vanadium nitride V2N (P-31m), dissolved Mo, element-rich limits at μi = μi(pure element) or where a vacancy formation energy reaches zero, other compounds neglected | optB86b-vdW on r2SCAN geometries (remark: not checked against measurements) | equilibrium Ea for interstitial diffusion from the ground-state site, V-rich 6.16 eV | equilibrium Ea for interstitial diffusion from the ground-state site, N-rich 7.80 eV
HfO2(001) (monoclinic, hydroxylated, bridging OH at 7.6 nm⁻²), Zr atom (in C9H17N2Zr; bonded to H, 2 N and 6 C, and to 3 O of the surface) of the adsorbed product of the step O-H* + ZrCp(NMe2)3 → O-Zr(C5H5)(NMe2)2* + HNMe2, θ = 0.95 nm⁻² | r2SCAN ΔSCF on r2SCAN+rVV10 geometries (remark: not checked against measurements; the product may have lower forms; less sure for a transition metal in a compound) | zirconium 3d5/2 core-level binding-energy shift relative to gas-phase CpZr(NMe2)3 Zr bonded to 3 N and 5 C 1.02 eV | initial-state part of the Zr 3d5/2 shift (relative to Zr bonded to 3 N and 5 C in gaseous ZrCp(NMe2)3) 2.02 eV | final-state (screening) part of the Zr 3d5/2 shift (relative to Zr bonded to 3 N and 5 C in gaseous ZrCp(NMe2)3) -1.00 eV
amorphous InGaZnO4 with 6.9 OH per nm², band of the antisymmetric Sn-C stretch of CH3 bonded to Sn (one mode per cell) at the reacting site after the step O-SnMe3* + H2O → O-SnMe2(OH)* + CH4 (earlier: SnMe4 binds at O-H and loses Me as CH4), 1.2 nm² cell | DFT-PBEsol (remark: one small patch, and a learned potential made the glass; another conformer than in r2SCAN+rVV10; the product may have lower forms) | average length of the stretching bonds 2.122 Å
reaction Ir(acac)(CO)2* + O* → Ir(CO)2* + CH3C(O)2CHC(CH3)O* on Ir(111) precovered with 7.4 O per nm², 1.61 nm² cell, acac: acetylacetonate | RPBE//rev-vdW-DF2 (remark: the barrier may be far too high, as the path may not begin at the reactant's lowest pose; the barrier may be too low, as DFT didn't follow the whole path; DFT didn't follow the whole path) | activation energy relative to the separately adsorbed reactants 3.09 eV
SiHCl3* → SiHCl2* + Cl* on I-precovered, Si-terminated tetragonal MoSi2(112) (5.6 I/nm²), surface cell area 1.24 nm² | harmonic transition-state theory on optB88-vdW//rev-vdW-DF2 (remark: the same calculation in rev-vdW-DF2 missed its lab check on clean surfaces' barriers; the surface itself rearranges; the layer rearranges into a higher form than its reference, and a lower one may exist; the barrier may be too high, as the path starts above the reactants' lowest state; the search may have missed a lower arrangement of the layer) | log10 of the reverse rate coefficient in s⁻¹ per surface site at 300 °C, for unit coverages of the reacting species 2.9
wurtzite ZnO, point defect Cr_{Zn}, charge state +2, 2 unpaired electrons, free-carrier scattering neglected, defect concentration 1 × 10²⁰ cm⁻³, T = 300 K, RTA | PBEsol (partly with r2SCAN force constants) + T-matrix and Boltzmann transport (remark: the same calculation in r2SCAN missed its lab check on dopants that give free carriers; the defect's scattering is probably a little low; leaves out scattering by the defect's spin or reorientation) | vibrational frequency below which modes carry 50% of the phonon heat flux 1.8 THz | MFP below which phonons contribute 50% of the lattice thermal conductivity 150 nm
wurtzite AlN, (Ga_{Al} + N_{i}) complex, charge +1, spin 1, about Cs symmetry, nucleus: Al with 4 N at 1.86 to 1.90 Å, 5.28 Å from the atom with the most spin, mean of 2 alike | DFT-HSE06 (remark: the isotropic part lacks core polarization) | isotropic hyperfine parameter a for ²⁷Al 4.62 MHz | ²⁷Al dipolar hyperfine coupling b (A∥ = a_iso + 2b) 0.47 MHz
otherwise hydrogen-covered, 2×1-reconstructed (001) surface of silicon, reaction SnH3* + H* → SnH2* + H2(g) (elimination from an adsorbed fragment; the group's H leaves with the other site's H) at the two atoms of one dimer (Ge-SnH3 and Ge-H), 2.36 nm² supercell | HSE06-D3(BJ)//r2SCAN+rVV10 with a CCSD(T) cluster correction (remark: not checked against measurements; the path ends above the lowest product, and the step's own rise may be far lower; the path's product lies well above the lowest) | overall energy barrier including desorption (largest rise from any state to a subsequent one) 1.88 eV